DFT results

Cr on Ga's site in Ga3AlP4 in P-43m (an ordered alloy, with the pure elements as reservoirs) was studied in rev-vdW-DF2 with HSE06 band edges (remark: not checked against measurements), where its formation energy for EF in the middle of the band gap equals 1.87 eV and its favored charge state for the Fermi level at the gap center equals 0.00 e.